Simulation summary

* CsCl-type RhAl, -1% isotropic strain within the (111) plane: r2SCAN lowest optical phonon at the zone centre (negative if imaginary) 281.6 cm⁻¹
* Pb4Ir2Pt2C3N (Fmmm): PBEsol lowest optical phonon at the zone centre (negative if imaginary) -45.33 cm⁻¹
* Au4H4SeS3 (Cm), -2.4% isotropic strain within the (100) plane: r2SCAN+D3(BJ) lowest optical phonon at the zone centre (negative if imaginary) 34.14 cm⁻¹
* RbCs4AuP2 (R-3m): r2SCAN lowest optical phonon at the zone centre (negative if imaginary) 28.94 cm⁻¹
* KAuH2 (Immm): r2SCAN lowest optical phonon at the zone centre (negative if imaginary) -57.69 cm⁻¹, mean electronic relative permittivity 4.686, long-wavelength refractive index (mean over directions) 2.165
* TaMo6 (R-3m), +2% biaxial strain in the (0001) plane, other dimensions held: r2SCAN lowest optical phonon at the zone centre (negative if imaginary) 151.5 cm⁻¹
* ordered LiMg0.5Zn0.5N (R3m), sheared by +4.5% between the [11-20] and [1-100] axes: PBEsol lowest optical phonon at the zone centre (negative if imaginary) 193.1 cm⁻¹, mean electronic relative permittivity 5.960, long-wavelength refractive index (mean over directions) 2.441
* ordered Ge0.6875Sn0.3125 (P3m1): PBEsol lowest optical phonon at the zone centre (negative if imaginary) 22.40 cm⁻¹
* SnSi3CGe3 (P3m1): SevenNet-0 (machine-learned potential) lowest optical phonon at the zone centre (negative if imaginary) 55.19 cm⁻¹
* LaSe2 (Immm), +2.25% biaxial strain in the (010) plane, other dimensions held: PBEsol lowest optical phonon at the zone centre (negative if imaginary) -38.97 cm⁻¹
* Zn4Sb2IBr (I-4), on the lattice of Zn4As2IBr: PBEsol lowest optical phonon at the zone centre (negative if imaginary) 18.81 cm⁻¹
* ZrTi2Se6 (R-3), +3% biaxial strain in the (0001) plane: rVV10 lowest optical phonon at the zone centre (negative if imaginary) 48.77 cm⁻¹
* ordered Rb2NaAs0.5P0.5 (P-6m2): PBEsol lowest optical phonon at the zone centre (negative if imaginary) 48.31 cm⁻¹
* NaCa2PO (P4/mmm): MACE-MPA-0+D3(BJ) (machine-learned potential) lowest optical phonon at the zone centre (negative if imaginary) 76.25 cm⁻¹
* Ag3BiSe4 (P-43m): SevenNet-l3i5 (machine-learned potential) lowest optical phonon at the zone centre (negative if imaginary) 12.74 cm⁻¹
* CaAu2Se2 (P-3m1), in the CaAg2Se2 lattice: r2SCAN lowest optical phonon at the zone centre (negative if imaginary) -79.46 cm⁻¹